Simulation summary

InGaZnO4 quenched into the amorphous state at 270 K ps⁻¹, O atom (bonded to 1 In, 1 Ga and 1 Zn; to 2 In, 1 Ga and 1 Zn without the defect; 3.40 Å from the defect) at interstitial H (charge -1; as H on metal; nearest metals In at 1.9 Å, In at 1.9 Å, Zn at 2.9 Å, Ga at 3.1 Å and Zn at 3.7 Å) by LAK on r²SCAN geometries (remark: such values missed their lab check; a learned potential made the glass; usually not the lowest form at this charge) → oxygen-17 quadrupolar coupling C_Q 2.52 MHz